Simulation summary

compound, symmetry, method, theoretical electronic band gap [eV]
trigonal Al2MoNb3C2, P3m1, PBEsol, 0.00
tetragonal ordered Rb0.5K0.5P3, I422, r²SCAN, 1.12
orthorhombic InSeCl (indium selenide chloride), Pmmn, HSE06+D3, 1.70
tetragonal AuVTi2, P4/mmm, PBEsol, 0.00